filled β-Mn-type Mo$_3$Pd$_2$N, (001) slab, 10.2 Å thick by TASK => DOS near E$_F$ (about ±0.2 eV) 0.545 states/eV per atom
shcherbinaite (V$_2$O$_5$), (100) slab, 5.3 Å thick by HISS => conduction band minimum below the vacuum level 5.41 eV [expt.: V2O5 (Pmmn): electron affinity = 6.46 eV]
FeCoPt (space group #187), (11$\bar{2}$0) slab, 4.1 Å thick by EAM (force field) => E$_{surf}$ 2.32 J m-2
NiNb$_2$S$_6$ (space group #12), 2D sheet, 2-layer slab by HISS => ionisation energy 6.16 eV
WMoRu$_4$Ir$_2$ (space group #38), neutral Mo-on-Ir antisite, supercell of 32 atoms by PBEsol+DMFT => largest persistent d-electron local moment in the paramagnet 0.173 μ_B, maximum short-time (τ = 0) d-shell moment 1.771 μ_B
Mg$_3$HgS$_4$ (space group #65), neutral Hg-on-S antisite (next to 2 Hg and 4 Mg), pure-element reservoirs, 32-atom supercell by optB88-vdW (remark: doubtful: it includes the strain energy of another functional's geometry) => E$_f$ 3.10 eV
BaPdZnAl (space group #160) by r2SCAN+SOC => E$_{form}$ -0.52 eV atom⁻¹
Sc6SiAs2Se3 (space group C2/m) by DFT-LDA => DOS near E$_F$ (about ±0.4 eV) 0.353 states/eV per atom
Ti$_7$Ni$_6$ (space group #166), (10$\bar{1}$1) slab, 8.2 Å thick by HSE06 hybrid DFT => E$_{vac}$ − E$_F$ 3.84 eV
SrAl$_2$S$_4$ (space group #66), substitutional Zn impurity at the Al site, 1 of 12 replaced by r2SCAN+D3(BJ) (remark: doubtful) => cell spin magnetic moment 0.500 μ_B, max. atomic spin moment m$_s$ 0.100 μ_B
ZnBi$_2$MnO$_6$ (space group #146) by DFT (PBEsol) => max. atomic spin moment m$_s$ 2.469 μ_B
Sc$_7$NiCl$_{12}$ (space group #148), neutral vacancy on the Sc sublattice (next to 5 Cl and 1 Ni), pure-element reservoirs, 40-atom supercell by r2SCAN meta-GGA => E$_f$ 2.25 eV
V$_2$Pt$_3$Se$_5$Te$_5$ (space group #1), neutral native Pt interstitial, pure-element reservoirs, 30-atom supercell by rVV10 => E$_f$ 0.79 eV
Pt$_2$In$_3$ (space group #164) by DFT-LDA => DOS near E$_F$ (about ±0.2 eV) 0.249 states/eV per atom
CaRhSn$_2$, slab model of the (001) surface, thickness ≈ 15 Å by HSE06 hybrid DFT => E$_{vac}$ − E$_F$ 4.07 eV
Mg$_3$Cd$_3$Se$_5$Te (space group #156), substitutional As impurity at the Se site (site 5 of 5), 1 of 20 replaced by DFT (PBEsol) (remark: doubtful: the moment doesn't fit the electron count, so bands are partly filled on this k-mesh) => calculated largest energy gap near the Fermi level 0.785 eV, calculated energy gap between occupied and unoccupied states 0.000 eV